Calculated properties

CaIrF<sub>6</sub> (R-3)
functional: HSE06 hybrid DFT
theoretical E<sub>gap</sub>: 2.10 eV

SrUTaO<sub>6</sub> (P-31c)
functional: HSE06 hybrid DFT
theoretical E<sub>gap</sub>: 3.63 eV

C<sub>8</sub>H<sub>8</sub>NO<sub>9</sub>Pr (P-1)
functional: HSE06 hybrid DFT
remark: 4f levels left out
theoretical E<sub>gap</sub>: 3.63 eV

Sr2ZnBiN (P4/mmm)
functional: HSE06 hybrid DFT
theoretical E<sub>gap</sub>: 0.00 eV